DFT results

When C$_3$H$_{14}$F$_5$N (space group P$\bar{1}$) is calculated with r²SCAN+rVV10, the electron density of states mass is 0.79 m_e, the effective density of conduction states at 300 K is 1.8e+19 per cm³, the distance to the next conduction band is 1.08 eV, the hole mass is 11 m_e, the hole density of states mass is 10 m_e and the effective density of valence states at 300 K is 8.2e+20 per cm³.

When AgCl$_8$Cu$_2$Pd (space group P2/m) is calculated with HSE06, the theoretical band gap is 1.00 eV.

We ran r2SCAN on CaIrGa2Al2 (space group Pmma) and found that its nearest neighbours (Ir–Al) is 2.36 Å, its nearest neighbours (Ir–Ga) is 2.67 Å and its nearest neighbours (Ca–Ir) is 2.92 Å.

We ran r²SCAN+U on MnO$_8$SbV$_2$ (space group Cmmm) and found that its mean Bader basin volume (Mn) is 7.7 Å³, its mean Bader basin volume (V) is 7.0 Å³, its mean Bader basin volume (Sb) is 8.7 Å³ and its mean Bader basin volume (O) is 11.7 Å³.

When At$_5$Tl (space group Cm) is calculated with r²SCAN+rVV10, the mean Bader basin volume (Tl) is 31.5 Å³ and the mean Bader basin volume (At) is 50.5 Å³.

We ran r²SCAN+rVV10 on Cl$_6$K$_3$Np (space group P2$_1$/c) and found that its sizes of spin moments (with spin-orbit coupling, Np) is 3.56 μB and its net spin moment (with spin-orbit coupling) is 3.88 μB per formula unit.

We ran r2SCAN on NbFe4Al (space group F-43m) and found that its electrons per atom (filled shells, Nb 4d) is 4.4, its band centre from the Fermi level (filled shells, Nb 4d) is -2.72 eV, its electrons per atom (filled shells, Fe 3d) is 6.8, its band centre from the Fermi level (filled shells, Fe 3d) is -2.58 eV, its electrons per atom (filled shells, Al 3p) is 2.6 and its band centre from the Fermi level (filled shells, Al 3p) is -3.62 eV.

We ran r2SCAN on Al$_2$NOTi$_4$ (space group P$\bar{3}$m1) and found that its quadrupole coupling size (O) is 0.439 MHz, its highest NQR line (O) is 0.132 MHz, its field gradient Vzz (N) is 0.36 ×10²¹ V/m², its field gradient's asymmetry (N) is 0.00, its quadrupole coupling size (N) is 0.178 MHz and its highest NQR line (N) is 0.133 MHz.